Within PBEsol, AlB4N5 in Imm2 is found to have a volume per atom of 6.7 Å³ per atom.